crystal	case	functional	remark	pre-reaction coadsorption energy of the two molecules (negative values indicate binding) [eV]	E(separated products) − E(separated reactants) [eV]	overall reaction energy at the best site identified (reactants and products both separated) [eV]	reaction energy from separated reactants to adsorbed products [eV]
SiO<sub>2</sub> (amorphous, free surface OH: 1.4 nm⁻²)	etch step (*O)2SiF2 + HF(g) + H2O(g) → (*O)SiF3 + *OH + H2O(g) (HF breaking the Si-O back bond, with H2O as the proton's relay; once the site has reacted with 1 HF), at the silicon atom that originally has 1.58 and 1.58 Å Si-F bonds and 1.59 and 1.60 Å Si-O bonds, losing the 1.60 Å bond, 1.45 nm² per cell	r2SCAN+rVV10	not checked against measurements; one patch of a glass that a learned potential made; one site of one small amorphous model; the surface is metastable, as it has a lower form	-1.24	-0.42	-0.57	-1.62